am-Al2O3 with a surface OH concentration of 7.2 per nm², surface Al atom (bonded to 4 O, and to N of the adsorbate; 1.8 Å below the adsorbate-free surface's top heavy atom) beside intact adsorbed Zr(NMe2)4, adsorbed at a surface density of 0.45 × 10¹⁴ per cm² | r2SCAN ΔSCF on r2SCAN+rVV10 geometries (remark: its lab check passed, but had no case like this; one small patch, and a learned potential made the glass; the surface is metastable, as it has a lower form; at best metastable, as a reacted form is lower) | Al 2p3/2 relative binding energy (substrate line set to zero): 0.20 eV | initial-state component of the Al 2p3/2 binding energy shift with respect to the substrate line: 0.29 eV | core-hole screening contribution to the Al 2p3/2 BE shift relative to the substrate signal: -0.09 eV
AlN(10-10), with one OH on each top Al and one H on each top N, Al atom (bonded to 3 Cl, and to O of the surface) of intact adsorbed AlCl3, coverage 1.08 per nm² | PBEsol ΔSCF on r2SCAN+rVV10 geometries (remark: not checked against measurements; the surface is metastable, as it has a lower form; a bond of the surface opens) | ΔBE(Al 2p3/2) vs. gas-phase AlCl3 (reference Al bonded to 3 Cl): -3.65 eV
bare Cu(111), Al atom (in C4H10AlO; bonded to O and C, and to 3 Cu of the surface) of the adsorbed product of the step AlMe2(OiPr) → AlMe(OiPr)* + Me*, coverage 1.14 per nm² | r2SCAN ΔSCF on r2SCAN+rVV10 geometries (remark: not checked against measurements; the product may have lower forms) | core-level Al 2p3/2 binding-energy shift (relative to Al bonded to O and 2 C in gaseous AlMe2(OiPr), after adding the adsorbate-free surface's work function): -1.75 eV | initial-state part of the Al 2p3/2 shift (relative to Al bonded to O and 2 C in gaseous AlMe2(OiPr), after adding the adsorbate-free surface's work function): 1.38 eV | final-state (screening) part of the Al 2p3/2 shift (relative to Al bonded to O and 2 C in gaseous AlMe2(OiPr), after adding the adsorbate-free surface's work function): -3.13 eV
(101) facet of SiO2 in the α-cristobalite phase capped with 4.9 F per nm², Al atom (bonded to O and 2 C, and to O of the surface) of intact adsorbed AlMe2(OiPr), adsorbed at a surface density of 0.61 × 10¹⁴ per cm² | r2SCAN ΔSCF on r2SCAN+rVV10 geometries (remark: not checked against measurements) | Al 2p3/2 core-level shift relative to Al bonded to O and 2 C in gas-phase AlMe2(OiPr): 0.57 eV | initial-state part of the Al 2p3/2 shift (relative to Al bonded to O and 2 C in gaseous AlMe2(OiPr)): 1.31 eV | ΔE_FS, final-state contribution to the Al 2p3/2 BE shift relative to Al bonded to O and 2 C in gaseous DMAI: -0.74 eV